At the DFT (LDA) level, La4Al2O (I4/mmm) (on the lattice of La4Ga2O) shows a D(E) averaged from about 0.2 eV below to about 0.2 eV above EF of 0.872 states/eV per atom.

At the DFT-HSE06 level, HfCoGe2 (P4/nmm) (+3% biaxial strain in the (110) plane) (remark: doubtful: the k-mesh, or the interpolation on it, may be too coarse) shows a D(E) averaged from about 0.2 eV below to about 0.2 eV above EF of 0.296 states/eV per atom.

At the DFT-r2SCAN level, LaTiRh2Zn (I-4m2) (on the lattice of LaTiPt2Zn) shows a D(E) averaged from about 0.2 eV below to about 0.2 eV above EF of 0.665 states/eV per atom.

At the DFT (LDA) level, Zr2NbC2N (I4/mmm) shows a D(E) averaged from about 0.2 eV below to about 0.2 eV above EF of 0.325 states/eV per atom.

According to HSE06+D3(BJ), trigonal ordered SnS₀.₅Se₀.₅Te (P3m1, #156) has a D(E) averaged from about 0.2 eV below to about 0.2 eV above EF of 0.119 states/eV per atom, an arithmetic mean of the Voigt and Reuss shear moduli of 22.22 GPa, an E_Hill of 56.44 GPa, an elastic stiffness coefficient c11 of 98.11 GPa, an elastic stiffness coefficient c12 of 38.61 GPa and an elastic stiffness coefficient c13 of 22.65 GPa.

According to DFT-PBEsol, hexagonal TiAgIn (P6₃/mmc, #194) has a D(E) averaged from about 0.2 eV below to about 0.2 eV above EF of 0.943 states/eV per atom, an arithmetic mean of the Voigt and Reuss shear moduli of 49.72 GPa, an E_Hill of 129.9 GPa, an elastic stiffness coefficient c11 of 198.9 GPa, an elastic stiffness coefficient c12 of 100.9 GPa and an elastic stiffness coefficient c13 of 57.97 GPa.

According to DFT-PBEsol, Ag2AuSbTe4 (I-42m) has a D(E) averaged from about 0.2 eV below to about 0.2 eV above EF of 0.361 states/eV per atom, an arithmetic mean of the Voigt and Reuss shear moduli of 11.33 GPa, an E_Hill of 31.62 GPa, an elastic stiffness coefficient c11 of 61.07 GPa, an elastic stiffness coefficient c12 of 46.59 GPa and an elastic stiffness coefficient c13 of 45.63 GPa.

At the DFT-HSE06 level, orthorhombic Hf₃VSi₄ (Pmmm, #47) shows a D(E) averaged from about 0.2 eV below to about 0.2 eV above EF of 0.365 states/eV per atom.

According to DFT-HSE06, tetragonal CaZn₄Si₃ (P4/mmm, #123) has a D(E) averaged from about 0.2 eV below to about 0.2 eV above EF of 0.135 states/eV per atom.

According to DFT-HSE06, In3NAs2 (P3m1) has a D(E) averaged from about 0.2 eV below to about 0.2 eV above EF of 0.079 states/eV per atom.

According to DFT-PBEsol, orthorhombic LaInAlSn (Pmmm, #47) (remark: doubtful) has a D(E) averaged from about 0.2 eV below to about 0.2 eV above EF of 0.601 states/eV per atom and an avg. Fermi velocity vF of 5.511 10⁵ m/s.

According to HSE12, tetragonal ordered Hf₀.₅Ti₀.₅Au (P4mm, #99) ((001) biaxial strain, ε = -2.25%) has a D(E) averaged from about 0.2 eV below to about 0.2 eV above EF of 0.337 states/eV per atom, an avg. Fermi velocity vF of 6.471 10⁵ m/s, a strain energy per atom of 12.67 meV atom⁻¹ and a mean biaxial stress (tension positive) of -4.895 GPa.

At the DFT-r2SCAN level, tetragonal VW₂ (I4/mmm, #139) shows a D(E) averaged from about 0.2 eV below to about 0.2 eV above EF of 0.444 states/eV per atom, an avg. Fermi velocity vF of 6.897 10⁵ m/s, a direction-averaged Drude plasma frequency of 6.936 eV, a bare in-plane plasma frequency ωp,ab of 7.023 eV, a bare c-axis plasma frequency ωp,c of 6.759 eV and a ρ0λ averaged over transport directions of 8.273 10⁻¹⁶ Ω m².

According to AM05, monoclinic Sb₃Al₂AsN₂P₂ (Cm, #8) (in the In₃Al₂AsN₂P₂ lattice) has a D(E) averaged from about 0.2 eV below to about 0.2 eV above EF of 0.274 states/eV per atom.

At the TM level, trigonal PtB (platinum monoboride) (P-3m1, #164) shows a D(E) averaged from about 0.2 eV below to about 0.2 eV above EF of 0.081 states/eV per atom.

According to DFT (LDA), cubic Ir₇Cu (Fm-3m, #225) (in the Pt₇Cu lattice) (remark: doubtful) has a D(E) averaged from about 0.2 eV below to about 0.2 eV above EF of 1.495 states/eV per atom.

At the DFT-PBEsol level, orthorhombic Hf₂Nb₂C₃N (Pmmm, #47) shows a D(E) averaged from about 0.2 eV below to about 0.2 eV above EF of 0.241 states/eV per atom, an arithmetic mean of the Voigt and Reuss shear moduli of 199.4 GPa, an E_Hill of 483.8 GPa, a νH of 0.213, a longitudinal wave velocity of the polycrystalline aggregate of 7.138 km s⁻¹ and a polycrystalline shear wave velocity of 4.311 km s⁻¹.

According to DFT-HSE06, Ba2CuS3 (Immm) has a D(E) averaged from about 0.2 eV below to about 0.2 eV above EF of 0.093 states/eV per atom, an arithmetic mean of the Voigt and Reuss shear moduli of 26.58 GPa, an E_Hill of 67.40 GPa, a νH of 0.268, a longitudinal wave velocity of the polycrystalline aggregate of 4.328 km s⁻¹ and a polycrystalline shear wave velocity of 2.437 km s⁻¹.

At the LAK level, YScAu (I4mm) shows a D(E) averaged from about 0.2 eV below to about 0.2 eV above EF of 1.330 states/eV per atom and an avg. Fermi velocity vF of 2.523 10⁵ m/s.

According to DFT (LDA), tetragonal Sn₄Pb (I4/m, #87) (remark: doubtful) has a D(E) averaged from about 0.2 eV below to about 0.2 eV above EF of 0.500 states/eV per atom.

According to DFT-r2SCAN, TiTaPdAl3 (Amm2) has a D(E) averaged from about 0.2 eV below to about 0.2 eV above EF of 0.418 states/eV per atom, a direction-averaged Drude plasma frequency of 3.553 eV and a ρ0λ averaged over transport directions of 18.30 10⁻¹⁶ Ω m².

According to DFT-PBEsol, AgCuBr6 (R-3) has a D(E) averaged from about 0.2 eV below to about 0.2 eV above EF of 0.968 states/eV per atom, an elastic stiffness coefficient c11 of 24.57 GPa, an elastic stiffness coefficient c12 of 12.34 GPa, an elastic stiffness coefficient c13 of 19.98 GPa, an elastic stiffness coefficient c33 of 34.15 GPa and an elastic stiffness coefficient c44 of 3.72 GPa.

At the HISS level, rhombohedral MnFe₂Pt (R-3m, #166) (remark: not the ground state) shows a D(E) averaged from about 0.2 eV below to about 0.2 eV above EF of 0.273 states/eV per atom, a degree of spin polarisation around EF of -11.60 % and a maximum spin magnetic moment on a single atom of 4.247 μB.

At the DFT-PBEsol level, tetragonal Hf₂Ta₂CN₃ (P4mm, #99) (in the Hf₂Zr₂CN₃ lattice) shows a D(E) averaged from about 0.2 eV below to about 0.2 eV above EF of 0.344 states/eV per atom.